Calculated properties

gaseous Hf(NMe2)4, name: tetrakis(dimethylamido)hafnium (TDMAH) by binary-encounter-Bethe (BEB) theory on G0W0 levels//ωB97X-D3(BJ) (remark: not checked against measurements) → 50 eV total electron ionisation (EI) cross-section 38.8 Å², 70 eV total electron ionisation (EI) cross-section 40.8 Å², 100 eV total electron ionisation (EI) cross-section 39.5 Å², 200 eV total electron ionisation (EI) cross-section 31.1 Å², 500 eV total electron ionisation (EI) cross-section 18.1 Å², 1000 eV total electron ionisation (EI) cross-section 11.0 Å²